Calculated properties

Y-doped anatase TiO₂ with 2 Y substituting for Ti and 1 oxygen vacancy per 12 formula units, lowest-energy configuration found, zero stress, space group P1
functional: HSE06 on r2SCAN+rVV10 geometries
remark: not checked against measurements
calculated E_gap: 4.27 eV

W-substituted Hf₀.₅Zr₀.₅O₂ in the antipolar orthorhombic Pbca structure with 6.25% dopant and 3.12% compensating vacancies, both on the cation sublattice, fully relaxed Zr₁₅Hf₁₄W₂O₆₄ supercell, one special quasi-random structure
functional: HSE06 on r2SCAN+rVV10 geometries
remark: not checked against measurements
calculated E_gap (counting any defect levels): 3.71 eV

non-polar orthorhombic (Pbcn) HfO2 with Nb on 12.5% of the cation sites and N on 6.25% of the anion sites, stress-free, one quasi-random Hf28Nb4O60N4 cell
functional: HSE06 on r2SCAN+rVV10 geometries
remark: not checked against measurements
calculated E_gap (counting any defect levels): 4.44 eV

layered hexagonal (held flat) ZnO with uncompensated vacancies on 4.17% of the O sites, stress-free, Zn48O46 cell
functional: HSE06 on r2SCAN+rVV10 geometries
remark: this method missed its lab check
calculated E_gap (counting any defect levels): 2.38 eV

tetragonal (P42/nmc) Hf0.5Zr0.5O2 with Y on 6.25% of the cation sites and compensating vacancies on 1.56% of the O sites, clamped to the polar phase's (001) plane at -1% biaxial strain, in its own lowest orientation, one quasi-random Hf15Zr15Y2O63 cell
functional: GGA-PBEsol
remark: not checked against measurements
calculated E_gap (counting any defect levels): 4.12 eV

ZrO₂, tetragonal, S.G. P42/nmc, in-plane lattice fixed to the polar phase's (111) plane at -3% biaxial strain, most stable orientation of this phase
functional: r2SCAN+rVV10
remark: not checked against measurements; the tetragonal cell is distorted, and is tetragonal only on average
calculated E_gap: 4.74 eV

cubic rocksalt (B1) ZnO with 33.3% cadmium substitution on the cation sublattice, fully relaxed Zn₃₂Cd₁₆O₄₈ supercell, one special quasi-random structure
functional: HSE06 on r2SCAN+rVV10 geometries
remark: this method missed its lab check
calculated E_gap (counting any defect levels): 1.74 eV

tetragonal (P42/nmc) ZrO2 with Ti on 6.25% of the cation sites, clamped to the polar phase's (001) plane at -1% biaxial strain, in its own lowest orientation, one quasi-random Zr30Ti2O64 cell
functional: HSE06 on r2SCAN+rVV10 geometries
remark: not checked against measurements
calculated E_gap (counting any defect levels): 5.15 eV

wurtzite AlN with Mg on 4.17% of the cation sites and Ta on 2.08% of the cation sites, stress-free, one quasi-random Al45Mg2TaN48 cell, uniform polarization reversal through the layered hexagonal structure
functional: HSE06 on r2SCAN+rVV10 geometries
calculated E_gap (at the transition state): 3.29 eV

wurtzite Al0.67Sc0.33N with C on 4.17% of the anion sites and O on 4.17% of the anion sites, stress-free, one quasi-random Al32Sc16C2N44O2 cell
functional: r²SCAN
remark: the same calculation in HSE06 missed its lab check
calculated E_gap (counting any defect levels): 2.86 eV

HfO₂:Ti (Pca2₁, Ti on 6.25% of cation sites), (111)-oriented film at -1% epitaxial strain, biaxial, one Hf₃₀Ti₂O₆₄ special quasirandom structure, uniform switching through the Pbcm phase, oxygen ions passing through the cation planes
functional: HSE06 on r2SCAN+rVV10 geometries
calculated E_gap (at the transition state): 4.76 eV

an antiparallel bilayer of PtS2 on GaS in AbbA BaC stacking, sites lettered from the bottom, anions in capitals, strained to a common lattice
functional: r2SCAN+rVV10
remark: not checked against measurements
calculated E_gap: 1.66 eV